{"formula": "amorphous Si3N4, surface groups: 4.3 NH2/nm² + 4.3 NH/nm²", "case": "bis(2,4-dimethylpentadienyl)ruthenium adsorbed on a full inhibitor layer of acetic acid (bound by AcOH + NH2* → C2H3O2* + NH3; 4.3 per nm²), less one molecule per cell,, cell footprint 1.16 nm², gas pressure set to 10 Pa", "xc": "transition-state theory on rev-vdW-DF2//r2SCAN+rVV10", "remark": "not checked against measurements; one patch of a glass that a learned potential made; the slab has a lower form; with estimated vibrations", "log10 of the equilibrium fractional coverage by the intact molecule, ignoring reactions (250 °C)": -9.1}
{"formula": "bare Ru(0001) surface", "case": "tricarbonyl(2,3-dimethylbutadiene)ruthenium adsorbed on a full inhibitor layer of butanal (bound by butanal → C4H7O* + ½ H2; 3.8 per nm²), less one molecule per cell,, cell footprint 1.57 nm², gas pressure set to 10 Pa", "xc": "transition-state theory on r2SCAN+rVV10", "remark": "not checked against measurements; it binds more strongly between the inhibitors; with estimated vibrations", "log10 of the equilibrium fractional coverage by the intact molecule, ignoring reactions (250 °C)": -4.3}
{"formula": "amorphous SiO2 film surface with an areal OH density of 4.1/nm²", "case": "H2 adsorbed on a full inhibitor layer of acetic acid (bound by AcOH + OH* → C2H3O2* + H2O; 3.4 per nm²), cell footprint 1.45 nm², gas pressure set to 10 Pa", "xc": "transition-state theory on r2SCAN+rVV10", "remark": "this method missed its lab check on layers' densities and losses; one patch of a glass that a learned potential made; the slab has a lower form", "log10 of the equilibrium fractional coverage by the intact molecule, ignoring reactions (250 °C)": -7.6}
{"formula": "bare W(110) surface", "case": "tetrakis(dimethylamido)hafnium adsorbed on a full inhibitor layer of C6H6 (bound by C6H6 → C6H5* + ½ H2; 2.7 per nm²), cell footprint 1.48 nm², gas pressure set to 10 Pa", "xc": "transition-state theory on optB88-vdW//r2SCAN+rVV10", "remark": "not checked against measurements; with estimated vibrations", "log10 of the equilibrium fractional coverage by the intact molecule, ignoring reactions (250 °C)": -5.7}